First-principles data

The (0001) face of gallium(II) sulfide (GaS) (space group No. 160) was studied in r2SCAN+rVV10, where its surface energy per unit area equals 0.1 J m-2. Within r2SCAN, the (010) face of scandium monosilicide (ScSi) (space group No. 62) is found to have a surface energy per unit area of 1.4 J m-2. Within r2SCAN, the (011̄2) face of Nb₆Zn₇ intermetallic (space group No. 166) is found to have a surface energy per unit area of 2.1 J m-2. Within r2SCAN+rVV10, the Li₂CaGeSe₄ (101) surface (space group No. 121) is found to have a surface energy per unit area of 0.5 J m-2. The (001) face of sodium yttrium sulfide NaYS₄ (space group No. 125) was studied in r2SCAN+rVV10 (remark: may be polar), where its surface energy per unit area equals 1.0 J m-2. Within r2SCAN, the (011̄2) face of LiAu₃Ga₃ intermetallic (space group No. 160) is found to have a surface energy per unit area of 0.6 J m-2. Within r2SCAN, the CdSb-type zinc monoarsenide (100) surface is found to have a surface energy per unit area of 0.6 J m-2. Within r2SCAN, the (101̄0) face of Zr₂TcAl₃ intermetallic (space group No. 194) is found to have a surface energy per unit area of 1.8 J m-2. Within PBEsol, the (111) face of calcium iridium germanide Ca₃Ir₄Ge₄ (space group No. 217) is found to have a surface energy per unit area of 1.5 J m-2. The (100) face of tungsten (W) (space group No. 223) was studied in r2SCAN, where its surface energy per unit area equals 3.6 J m-2. When W (Im-3m) is measured, the mean surface energy is 2.8 J/m² (solid-vapor surface). Within r2SCAN+U+rVV10, the (1-10) surface of Li4Ni3Ti5O16 (space group P1) is found to have a surface energy per unit area of 1.1 J m-2. Within r2SCAN+rVV10, the cubic antiperovskite Ba₃SnO (211) surface is found to have a surface energy per unit area of 0.7 J m-2. Within r2SCAN, the Cr₃GeN (110) surface (space group No. 113) is found to have a surface energy per unit area of 1.4 J m-2. The (101̄1) face of hafnium cadmium nitride Hf₂CdN (space group No. 194) was studied in r2SCAN, where its surface energy per unit area equals 1.8 J m-2. Within r2SCAN+rVV10, the (101̄1) face of (CS₂)(S₁₂) (space group No. 166) is found to have a surface energy per unit area of 0.1 J m-2. The (10-11) surface of KHoTe2 (space group R-3m) was studied in r2SCAN+rVV10, where its surface energy per unit area equals 0.6 J m-2. The (112̄2) face of MgAu₂Ga intermetallic (space group No. 194) was studied in r2SCAN, where its surface energy per unit area equals 1.0 J m-2. The (51-1) surface of YPd8Au2 (space group C2/m) was studied in r2SCAN, where its surface energy per unit area equals 1.4 J m-2. The (103) face of silver zinc gallium sulfide AgZn₂GaS₄ (space group No. 82) was studied in r2SCAN, where its surface energy per unit area equals 0.6 J m-2. The (100) face of magnesium iridium zinc boride Mg₂Ir₅ZnB₂ (space group No. 127) was studied in r2SCAN, where its surface energy per unit area equals 2.2 J m-2. the Ba₅Sb₂O₂ (011) surface (space group No. 62) was studied in r2SCAN, where its surface energy per unit area equals 0.5 J m-2. The (010) surface of Ba8Ca7HgMo8F56 (space group P1) was studied in r2SCAN+U, where its surface energy per unit area equals 0.5 J m-2. the Dy₃Sb₅O₁₂ (411) surface (space group No. 217) was studied in r2SCAN (remark: perhaps lowered by a distortion), where its surface energy per unit area equals 0.9 J m-2. The (101̄1) face of terbium aluminum silicide TbAl₂Si₂ (space group No. 164) was studied in r2SCAN, where its surface energy per unit area equals 0.9 J m-2. Within r2SCAN, the (101̄1) face of iron aluminum germanide Fe₃Al₂Ge (space group No. 194) is found to have a surface energy per unit area of 1.6 J m-2. The (110) surface of Cd8Al8Sb7PTe8 (space group P1) was studied in r2SCAN, where its surface energy per unit area equals 0.5 J m-2. Within r2SCAN, the (112̄0) face of Ta₂AuAl₃ intermetallic (space group No. 194) is found to have a surface energy per unit area of 2.0 J m-2. Within r2SCAN, the (100) face of magnesium mercury sulfide Mg₂HgS₃ (space group No. 36) is found to have a surface energy per unit area of 0.4 J m-2. Within r2SCAN, the (110) face of cadmium beryllium oxide Cd₂BeO₃ (space group No. 36) is found to have a surface energy per unit area of 1.0 J m-2. Within r2SCAN, the (011) surface of Y3BiO7 (space group Cmcm) is found to have a surface energy per unit area of 0.9 J m-2. Within r2SCAN+rVV10, the (130) face of copper(I) dicyanamide (CuC₂N₃) (space group No. 63) (remark: perhaps lowered by a distortion) is found to have a surface energy per unit area of 0.2 J m-2. Within r2SCAN, the (101) face of praseodymium holmium silicide Pr₂HoSi₂ (space group No. 127) is found to have a surface energy per unit area of 1.3 J m-2.